Calculations on ScAl4N5 (Immm) (-3.6% biaxial strain in the (001) plane, other dimensions held) with LAK yield a mean electron mass of 0.52 electron masses.
With r2SCAN, we obtain for Rb2AgTlF6 (C2/m) (+1% [100] uniaxial strain) a mean electron mass of 0.54 electron masses.
Calculations on LiLu2NbO6 (P2_1/c) with HSE06 yield a mean electron mass of 1.26 electron masses.
With sX-LDA, we obtain for CuGa2PS2 (I-4m2) a mean electron mass of 0.18 electron masses.
Calculations on C8H18N4O6 (P2_1/c) (under 0.5 GPa pressure) with HSE06+D3(BJ) yield a mean electron mass of 4.05 electron masses.
With PBEsol+D3, we obtain for C4H16B5NO11 (P1) a mean electron mass of 0.73 electron masses.
With BLYP, we obtain for PbTaNO2 (Imma) (remark: doubtful) a mean electron mass of 0.39 electron masses.
With HSE06+D3(BJ), we obtain for C4H5N2O3P (P2_1/c) a mean electron mass of 2.70 electron masses.
With r2SCAN, we obtain for NaAuH2S2 (Pm) a mean electron mass of 0.27 electron masses.
Calculations on alpha-silver gallium oxide (+0.8% [0001] uniaxial strain) with HSE06 yield a mean electron mass of 0.35 electron masses.
With PBEsol, we obtain for Mg4Zn3O7 (R-3m) (under 2 GPa pressure) a mean electron mass of 0.32 electron masses.
With GLLB-SC, we obtain for calcite-type indium borate (+2% [1-100] uniaxial strain) a mean electron mass of 0.46 electron masses.
With TASK, we obtain for Ac2SeTeCl2 (P-3m1) a mean electron mass of 0.39 electron masses.
With PBEsol, we obtain for Mn3WO6 (R-3) (-1% [11-20] uniaxial strain) (remark: not the ground state; doubtful: the gap is so narrow that the bands may be inverted) a mean electron mass of 1.67 electron masses.
With PBEsol+D3(BJ), we obtain for MgBi2O4 (C2/m) (with the lattice vectors of CdBi2O4) (remark: doubtful) a mean electron mass of 0.51 electron masses.
With AM05, we obtain for Ba5MgTe5S (Cm) a mean electron mass of 0.29 electron masses.
Calculations on alpha-rhombohedral boron (ε_biax = +1.6% in the (11-20) plane) with optB88-vdW yield a mean electron mass of 0.67 electron masses. Experiment gives unstrained B (β-rhombohedral, R-3m) an electron mass of 4.5 m_e.
With r2SCAN, we obtain for GaSbO4 (gallium antimonate) (C2/m) (+1.5% shear, axes [010] and [001]) a mean electron mass of 0.25 electron masses.
With GLLB-SC, we obtain for InS (indium monosulfide) (Pnnm) ([001] axis strained by +1.5%, remaining dimensions unchanged) (remark: doubtful: a control may not isolate what it is meant to, or may not be quite as described) a mean electron mass of 0.68 electron masses. When unstrained InS (orthorhombic, Pnnm) is measured, the electron mass is 0.4 m_e.
With PBEsol, we obtain for ordered CuIn0.25Ga0.25Al0.5S2 (Amm2) (-1% [100] uniaxial strain) a mean electron mass of 0.16 electron masses.
With rMGGAC, we obtain for Ba2SnOS3 (Immm) a mean electron mass of 0.37 electron masses.
With GLLB-SC, we obtain for ordered Si0.5Sn0.5 (P3m1) a mean electron mass of 0.14 electron masses.
With AM05, we obtain for ordered PbZnS1.5Te0.5 (Amm2) (with the lattice vectors of Pb2Cd2S3Te) a mean electron mass of 0.59 electron masses.
With HSE06, we obtain for P3Cl14Br (I4/m) ([110] axis strained by -3%, remaining dimensions unchanged) a mean electron mass of 0.68 electron masses.